First-principles data

* MgMo₂Au₃ [P4/mmm, #123], in the unit cell of MgMo₂Rh₃: r2SCAN average distance from each atom to its closest neighbor 2.701 Å, ⟨dNN⟩ (Au site, 12-fold coordination) 2.747 Å
* MgSe (magnesium selenide) [P4₂/mnm, #136], strained +2.25% in shear between [001] and [110]: r2SCAN average distance from each atom to its closest neighbor 2.550 Å, minimum first-shell distance around Mg 2.547 Å, longest Mg bond length in the first coordination shell 2.590 Å
* Cu [Fm-3m], +2% uniaxial strain along [110], other dimensions held: r2SCAN average distance from each atom to its closest neighbor 2.530 Å, minimum first-shell distance around Cu 2.530 Å, longest Cu bond length in the first coordination shell 2.580 Å
* BaAg₂Se₂ [P3̄m1, #164], in the unit cell of SrAg₂Se₂: HSE06 average distance from each atom to its closest neighbor 2.803 Å, ⟨dNN⟩ (Ba site, 6-fold coordination) 3.168 Å
* SrMoF₆ [C2/m, #12], +1.5% equibiaxial strain in (100), other strain components zero: PBEsol average distance from each atom to its closest neighbor 2.024 Å, minimum first-shell distance around F 1.922 Å, longest F bond length in the first coordination shell 1.976 Å
* NiZnSi [Imma, #74], in the unit cell of NiZnGa: r2SCAN average distance from each atom to its closest neighbor 2.439 Å, ⟨dNN⟩ (Si site, 10-fold coordination) 2.663 Å
* Na2Ga2S3Se [R3m], on the lattice of In2Ga2S3Se: r²SCAN+D3(BJ) average distance from each atom to its closest neighbor 2.479 Å, ⟨dNN⟩ (Na site, 4-fold coordination) 2.759 Å
* Au2In2BiSb [P-4m2], +3% biaxial strain in the (001) plane, other dimensions held: r2SCAN average distance from each atom to its closest neighbor 2.959 Å, minimum first-shell distance around Sb 3.081 Å, longest Sb bond length in the first coordination shell 3.481 Å
* In₂Ga₅P₃As₄ [R3m, #160], in the unit cell of In₂Al₅P₃As₄: PBEsol average distance from each atom to its closest neighbor 2.441 Å, ⟨dNN⟩ (Ga site, 4-fold coordination) 2.443 Å
* ZrAg₂ [I4/mmm, #139], in the unit cell of YAg₂: r2SCAN average distance from each atom to its closest neighbor 3.015 Å, ⟨dNN⟩ (Zr site, 10-fold coordination) 3.059 Å
* wurtzite Si₀.₅Ge₀.₅ [P6₃mc, #186], strained +3.6% in shear between [112̄0] and [0001]: HSE06 average distance from each atom to its closest neighbor 2.390 Å, minimum first-shell distance around Si 2.390 Å, longest Si bond length in the first coordination shell 2.416 Å
* Co₃Ga₂Ge [Cmmm, #65], strained +2.4% in shear between [100] and [001]: r2SCAN average distance from each atom to its closest neighbor 2.434 Å, minimum first-shell distance around Co 2.417 Å
* ScAuAg [I4mm], +2% uniaxial strain along [110], other dimensions held: r2SCAN average distance from each atom to its closest neighbor 2.869 Å, minimum first-shell distance around Au 2.859 Å, longest Au bond length in the first coordination shell 3.024 Å
* NbRuRhAl [I4̄m2, #119], in the unit cell of NbRuNiAl: r2SCAN average distance from each atom to its closest neighbor 2.653 Å, ⟨dNN⟩ (Rh site, 12-fold coordination) 2.717 Å
* LaGe₅ [Immm, #71], +2.25% equibiaxial strain in (100), other strain components zero: r2SCAN average distance from each atom to its closest neighbor 2.722 Å, minimum first-shell distance around La 3.237 Å, longest La bond length in the first coordination shell 3.592 Å
* Tl₂AgIrCl₆ [P3̄m1, #164], in the unit cell of Cs₂AgIrCl₆: HSE06 average distance from each atom to its closest neighbor 2.570 Å, ⟨dNN⟩ (Tl site, 9-fold coordination) 3.542 Å
* Ag₄RhCu [I422, #97], in the unit cell of Mg₄RhCu: PBEsol average distance from each atom to its closest neighbor 2.707 Å, ⟨dNN⟩ (Ag site, 15-fold coordination) 3.125 Å
* CuAl2-type Ta₂Ni [I4/mcm, #140], +3% equibiaxial strain in (001), other strain components zero: r2SCAN average distance from each atom to its closest neighbor 2.598 Å, minimum first-shell distance around Ni 2.421 Å, longest Ni bond length in the first coordination shell 2.686 Å
* TaW2Ga [P4/mmm], on the lattice of TaV2Ga: r2SCAN average distance from each atom to its closest neighbor 2.658 Å, ⟨dNN⟩ (W site, 14-fold coordination) 2.860 Å
* AlB₃N₄ [P4̄3m, #215], ε = -1.5% along [110], all other strain components zero: r2SCAN average distance from each atom to its closest neighbor 1.623 Å, minimum first-shell distance around Al 1.764 Å, longest Al bond length in the first coordination shell 1.769 Å
* MnPd₇ [Fm3̄m, #225], in the unit cell of MnFe₇: r2SCAN (remark: doubtful: two programs disagree under PBEsol) average distance from each atom to its closest neighbor 2.602 Å, ⟨dNN⟩ (Pd site, 12-fold coordination) 2.602 Å
* ordered Ga₀.₆Al₀.₄As₀.₆P₀.₄ [Cm, #8], strained +1.5% in shear between [001] and [010]: HSE06 average distance from each atom to its closest neighbor 2.394 Å, minimum first-shell distance around Ga 2.370 Å, longest Ga bond length in the first coordination shell 2.461 Å
* SiO₂ (silica) [Cc, #9], +1.6% equibiaxial strain in (010), other strain components zero: r2SCAN average distance from each atom to its closest neighbor 1.609 Å, minimum first-shell distance around Si 1.606 Å, longest Si bond length in the first coordination shell 1.615 Å
* Cs₂AgYCl₆ [Fm3̄m, #225], in the unit cell of Cs₂AgSbCl₆: r2SCAN average distance from each atom to its closest neighbor 2.866 Å, ⟨dNN⟩ (Y site, 6-fold coordination) 2.625 Å